First-principles data

- nickel dichloride (NiCl2) (Fd-3m): r²SCAN+rVV10 total magnetic moment per atom 0.67 Bohr magnetons per atom
- lithium europium antimonide LiEuSb (Pnma): DFT-r2SCAN total magnetic moment per atom 2.33 Bohr magnetons per atom
- ditellurium bromide (Te2Br) (Imm2): r²SCAN+rVV10 total magnetic moment per atom 0.00 Bohr magnetons per atom
- SrMoN2 (P63/mmc): DFT-r2SCAN total magnetic moment per atom 0.00 Bohr magnetons per atom
- uranium diantimonide (USb2) (P4/nmm): r²SCAN+rVV10 total magnetic moment per atom 0.00 Bohr magnetons per atom
- cesium aluminum niobium oxide CsAl2NbO6 (P-1): DFT-r2SCAN total magnetic moment per atom 0.00 Bohr magnetons per atom
- lithium manganese fluoride LiMnF3 (Pna2_1): DFT-PBE total magnetic moment per atom 0.00 Bohr magnetons per atom
- WCo3B4 (Pm): DFT-r2SCAN total magnetic moment per atom 0.00 Bohr magnetons per atom
- sodium palladium sulfide Na2Pd3S4 (Immm): DFT-r2SCAN total magnetic moment per atom 0.00 Bohr magnetons per atom
- LuPdZn2 intermetallic (F-43m): DFT-r2SCAN total magnetic moment per atom 0.00 Bohr magnetons per atom
- scandium titanium rhodium antimonide ScTi2Rh4Sb (I4/mmm): DFT-r2SCAN (remark: the magnetic order is undecided) total magnetic moment per atom 0.11 Bohr magnetons per atom
- diboron hexahydride (B2H6) (P2_1/c): r²SCAN+D4 total magnetic moment per atom 0.00 Bohr magnetons per atom
- gallium antimonate (GaSbO4) (I4_1md): DFT-r2SCAN total magnetic moment per atom 0.00 Bohr magnetons per atom
- barium holmium oxide Ba3Ho4O9 (P-6): DFT-r2SCAN (remark: 4f moments left out) total magnetic moment per atom 0.00 Bohr magnetons per atom
- silver potassium nitrate (KAg(NO3)2) (R3): r²SCANh total magnetic moment per atom 0.00 Bohr magnetons per atom
- CuMnC2O6 (P-1): r²SCAN+U total magnetic moment per atom 0.00 Bohr magnetons per atom
- indium tin oxide In4Sn3O12 (P-1): DFT-r2SCAN total magnetic moment per atom 0.00 Bohr magnetons per atom
- Rh2GaPb intermetallic (P6_3/mmc): DFT-r2SCAN total magnetic moment per atom 0.00 Bohr magnetons per atom
- lithium magnesium zirconium oxide Li2MgZrO4 (P2/c): DFT-r2SCAN total magnetic moment per atom 0.00 Bohr magnetons per atom
- manganese palladium silicide MnPdSi (Pnma): DFT-r2SCAN total magnetic moment per atom 1.09 Bohr magnetons per atom
- K4NaAl5Te10 (I-4): HSEsol total magnetic moment per atom 0.00 Bohr magnetons per atom
- Cs2CdCl4 (P21/m): DFT-PBE total magnetic moment per atom 0.00 Bohr magnetons per atom
- WTlSe2Cl (Pca2_1): r²SCAN+rVV10 total magnetic moment per atom 0.00 Bohr magnetons per atom
- K3TcNCl4 (P4/mmm): r²SCAN+rVV10 total magnetic moment per atom 0.00 Bohr magnetons per atom
- Dy3O4Br (Cmcm): DFT-PBE (remark: 4f moments left out) total magnetic moment per atom 0.00 Bohr magnetons per atom
- hafnium cobalt boride Hf3CoB3 (Cmcm): DFT-r2SCAN total magnetic moment per atom 0.00 Bohr magnetons per atom
- LiCoO2 (C2): DFT-r2SCAN (remark: the magnetic order is undecided) total magnetic moment per atom 0.20 Bohr magnetons per atom
- iron(III) antimonate (FeSbO4) (Cm): DFT-r2SCAN total magnetic moment per atom 0.28 Bohr magnetons per atom
- SCl7I (Cm): r²SCAN+rVV10 total magnetic moment per atom 0.00 Bohr magnetons per atom
- barium sulphate (BaSO4) (Cmcm): DFT-PBE total magnetic moment per atom 0.00 Bohr magnetons per atom
- silver uranium osmium oxide AgUOsO6 (P2_1): r²SCAN+U total magnetic moment per atom 0.00 Bohr magnetons per atom
- dimanganese trioxide (Mn2O3) (R-3): r²SCAN+U+rVV10 total magnetic moment per atom 0.00 Bohr magnetons per atom